## CaU₂O₆ (P3̄m1, trigonal)
r²SCAN results
remark: the magnetic order is undecided
site magnetic moment (max.): 0.82 μ_B
μ0M: 0.20 T
energetic preference for ferromagnetism over the lowest-lying alternative ordering: 0.0 meV per magnetic atom

## CuCrSe₂ (P3̄m1, trigonal)
r²SCAN+rVV10 results
formation energy from the elements: -0.53 eV atom⁻¹

## Sr2SeS (R-3m)
HSE results
computed min. direct gap: 3.73 eV

## Ba₂Ir₄B (Imm2, orthorhombic), spin-restricted
r²SCAN results
shear modulus of elasticity: 36 GPa
elastic modulus: 99 GPa